Simulation summary

Task: estimate the VASP (PBEsol with hybrid band edges) result for ZnTe with 32% MgTe, doped with 10^15.87 cm⁻³ Li, grown at 1000 °C with anion share 0.9.
Answer: acceptor energy level 0.0967 eV and supersaturation of the dopant -1.29 eV

Task: estimate the VASP (PBEsol with hybrid band edges) result for a cubic GaN crystal with 10^18.5 magnesium atoms per cubic centimeter, grown at 1000 °C and anion share 0.8 in a hydrogen ambient of 10^−1 bar and subsequently heat-treated at 800 °C (remark: hydrogen from H2 or its compound with the anion, whichever gives it the lower chemical potential).
Answer: acceptor energy level 0.127 eV

Q: What does VASP (PBEsol with hybrid band edges) give for Zn-doped (10^15 cm⁻³) CuGaS₂ alloyed with 50% CuGaSe₂ and grown at 850 °C with an anion share of 1 and a Cu share of 1?
A: The acceptor energy level is 0.115 eV and the supersaturation of the dopant is -1.51 eV.

Q: What does HSE (25% exact exchange, 33% in cubic BN) give for BP containing 10^17 Be atoms/cm³, grown at 1100 °C and anion richness 0.5 (0 = anion-poor, 1 = anion-rich)?
A: The acceptor energy level is 0.0820 eV.

Task: estimate the HSE (33% exact exchange) with PBEsol spin-orbit shift result for a crystal of GaSb with zinc doping of 10^20.03 per cm³, thermally annealed at 400 °C following 675 °C growth at anion share 0.85 under hydrogen at 10^−3 bar.
Answer: acceptor energy level 0.0106 eV

Q: What does HSE (33% exact exchange) give for a crystal of SnS with lithium doping of 10^20.2 per cm³, thermally annealed at 275 °C following 600 °C growth at anion share 1 under hydrogen at 10^−2.5 bar (remark: hydrogen from H2 or its compound with the anion, whichever gives it the lower chemical potential)?
A: The acceptor energy level is 0.00139 eV.

Task: estimate the HSE (33% exact exchange) with PBEsol spin-orbit shift result for ZnTe-based alloy (CdTe fraction: 10%, dopant: Li, doping level: 10^19.3/cm³, growth temp.: 1000 °C, anion share: 0.9).
Answer: acceptor energy level 0.0452 eV

Q: What does HSE (33% exact exchange) give for AlN doped to 10^16 cm⁻³ with magnesium and grown at 1400 °C in 10^−6.5 bar of hydrogen with the anion chemical potential a fraction 0.77 of the way from the anion-poor to the anion-rich limit (remark: hydrogen from H2 or its compound with the anion, whichever gives it the lower chemical potential)?
A: The acceptor energy level is 0.908 eV.